| formula | space group | theory | result |
|---|---|---|---|
| Li5CrO4 | P2/m | r2SCAN with spin–orbit coupling | orbital magnetic moment of chromium with spins along [1 0 −0.87] -0.024 μB; orbital magnetic moment of chromium with spins along [0.97 0 1] -0.024 μB |
| MnMoF6 | R-3 | r2SCAN with spin–orbit coupling | orbital moment μ_L of Mn for spins parallel to the c axis 0.003 μB; orbital moment per Mn atom (M ∥ a) 0.002 μB |
| Hf3FeZn2 | Cmmm | r2SCAN with spin–orbit coupling | orbital moment μ_L of Fe for spins parallel to the c axis 0.047 μB; orbital moment μ_L of Fe for b-axis magnetisation 0.040 μB |
| VPdAu | I4mm | r2SCAN with spin–orbit coupling | orbital magnetic moment of vanadium with spins along [1 −1 0] 0.030 μB; orbital magnetic moment of vanadium with spins along [110] 0.031 μB |
| Cs2CaMnI6 | P-3m1 | r2SCAN with spin–orbit coupling | orbital magnetic moment of manganese with spins along [0.16 0.33 1] 0.028 μB; orbital magnetic moment of iodine with spins along [0.16 0.33 1] 0.002 μB; orbital moment per Mn atom (M ∥ a) 0.027 μB; orbital moment per I atom (M ∥ a) 0.002 μB |
| Ag2NiCr2S6 | C2/m | r2SCAN with spin–orbit coupling | orbital magnetic moment of chromium with spins along [1 0 −0.24] -0.018 μB; orbital moment μ_L of Cr for b-axis magnetisation -0.018 μB |
| TaMnFe2C | P4/mmm | r2SCAN with spin–orbit coupling | orbital moment μ_L of Ta for spins parallel to the c axis -0.004 μB; orbital moment μ_L of Mn for spins parallel to the c axis 0.020 μB; orbital moment per Mn atom (M ∥ a) 0.001 μB |
| BaLaCo4P4 | P4/mmm | r2SCAN with spin–orbit coupling | orbital moment μ_L of La for spins parallel to the c axis -0.021 μB; orbital moment μ_L of Co for spins parallel to the c axis 0.011 μB; orbital moment per Co atom (M ∥ a) 0.017 μB |